Computed values

formula & space group & case & functional & remark & result \\
\hline
monoclinic Ba$_{5}$CaTe$_{6}$ & #12 & (010) face, terminated by 2 Ba over 2 Te & r2SCAN+rVV10 & - & E$_{surf}$ 0.65 J/m^2 \\
monoclinic gallium oxide & - & C$_{\mathrm{O}}$–In$_{\mathrm{Ga}}$ & HSE06 & C_O–In_Ga(+4) may not be converged & pair binding energy for C$_{\mathrm{O}}^{••••}$ + In$_{\mathrm{Ga}}^{×}$ ⇌ (C$_{\mathrm{O}}$–In$_{\mathrm{Ga}}$)$^{••••}$ (energy released on pairing) -0.46 eV \\
cubic ordered Ga$_{0.25}$Al$_{0.75}$As & #215 & O$_{\mathrm{As}}$ defect & r2SCAN with HSE06 band edges & - & unpaired electron count at charge +1 0.00; unpaired electron count at charge 0 1; unpaired electron count at charge -1 0.00 \\
monoclinic Li(O$_{2}$)$_{4}$ & #10 & (010) face, terminated by 2 O over LiO$_{2}$ & r2SCAN+rVV10 & - & work function φ 5.62 eV \\